First-principles data

formula	case	functional	remark	stable charge state q at EF = EV (GaAs) [e]	favored charge state under n-type-limit conditions, EF = EC of GaAs [e]
dangling bond on a Ga atom back-bonded to two As and one O, near the interface between Al2O3 and GaAs(001) terminated by Ga	0.5 Å into the GaAs from interface 2, the lower cation-terminated (001) face of GaAs against Al2O3	HISS	one site in one model; shallow levels aren't counted	1	-1
near-interface interstitial H atom in the pseudomorphic Al0.25Ga0.75As-on-GaAs(001) stack	5.6 Å into the Al0.25Ga0.75As from interface 1, bonded to 1 As + 1 Ga at charge +1, bonded to 1 Al at charge -1	TASK	one site in one model; shallow levels aren't counted	1	-1